{"compound": "TlSe-type TlInS₂", "method": "r2SCAN", "mass per unit volume [g/cm3]": 6.09, "decomposition energy (negative if stable) [meV per atom]": 18, "E_coh per atom [eV per atom]": 3.28}
{"compound": "cubic NaBa₂AlO₄", "space_group": "P2₁3", "method": "r2SCAN", "mass per unit volume [g/cm3]": 4.68, "decomposition energy (negative if stable) [meV per atom]": 39, "E_coh per atom [eV per atom]": 5.27}
{"compound": "monoclinic BiCu₁₆Zn₈Si₇Te₃₁I", "space_group": "Cm", "method": "HSEsol", "mass per unit volume [g/cm3]": 5.91, "decomposition energy (negative if stable) [meV per atom]": 17}
{"compound": "monoclinic BiCdO₂Br", "space_group": "P2₁/m", "method": "r2SCAN+D4", "mass per unit volume [g/cm3]": 7.23}
{"compound": "orthorhombic CaNb₂O₄", "space_group": "Pbcn", "method": "r2SCAN", "mass per unit volume [g/cm3]": 5.47, "decomposition energy (negative if stable) [meV per atom]": 17, "E_coh per atom [eV per atom]": 6.67}
{"compound": "orthorhombic LaIr₂Ga₃", "space_group": "Cmcm", "method": "r2SCAN", "mass per unit volume [g/cm3]": 11.09, "decomposition energy (negative if stable) [meV per atom]": 30, "E_coh per atom [eV per atom]": 5.20, "density of states at the Fermi level [per eV per atom]": 0.43}
{"compound": "orthorhombic BeGa₂O₄", "space_group": "Pnma", "method": "r2SCAN", "mass per unit volume [g/cm3]": 5.59, "decomposition energy (negative if stable) [meV per atom]": 7, "E_coh per atom [eV per atom]": 5.31}
{"compound": "tetragonal NbGa₂Al", "space_group": "I4̄m2", "method": "r2SCAN", "mass per unit volume [g/cm3]": 6.87, "decomposition energy (negative if stable) [meV per atom]": -16, "E_coh per atom [eV per atom]": 4.35, "density of states at the Fermi level [per eV per atom]": 0.12}
{"compound": "MgMo3", "space_group": "P4/nmm", "method": "r2SCAN", "mass per unit volume [g/cm3]": 7.70, "decomposition energy (negative if stable) [meV per atom]": 151, "E_coh per atom [eV per atom]": 4.50, "density of states at the Fermi level [per eV per atom]": 1.01}
{"compound": "orthorhombic RbK₂GaO(O₂)₂", "space_group": "Cmc2₁", "method": "r2SCAN", "mass per unit volume [g/cm3]": 3.38, "decomposition energy (negative if stable) [meV per atom]": 124, "E_coh per atom [eV per atom]": 3.53}
{"compound": "monoclinic VSbO₅", "space_group": "P2/c", "method": "r2SCAN+rVV10", "mass per unit volume [g/cm3]": 5.57, "E_coh per atom [eV per atom]": 5.13}
{"compound": "monoclinic Na₂Lu₄Si₈PN₁₇", "space_group": "Cm", "method": "r2SCAN", "mass per unit volume [g/cm3]": 5.46, "decomposition energy (negative if stable) [meV per atom]": 25}
{"compound": "hexagonal Zr₅Mo₂Ge₂C₆", "space_group": "P6₃/mmc", "method": "LDA", "mass per unit volume [g/cm3]": 7.31, "decomposition energy (negative if stable) [meV per atom]": 51, "density of states at the Fermi level [per eV per atom]": 0.37}
{"compound": "half-Heusler LiAlGe", "method": "r2SCAN", "mass per unit volume [g/cm3]": 3.33, "decomposition energy (negative if stable) [meV per atom]": -153, "E_coh per atom [eV per atom]": 3.37}
{"compound": "Fe2As", "space_group": "R-3m", "method": "r2SCAN", "mass per unit volume [g/cm3]": 7.54, "decomposition energy (negative if stable) [meV per atom]": 36, "E_coh per atom [eV per atom]": 4.11, "density of states at the Fermi level [per eV per atom]": 0.40}
{"compound": "trigonal CsLa₂PS₂", "space_group": "P3̄m1", "method": "r2SCAN+rVV10", "mass per unit volume [g/cm3]": 4.55, "decomposition energy (negative if stable) [meV per atom]": 4, "E_coh per atom [eV per atom]": 5.22}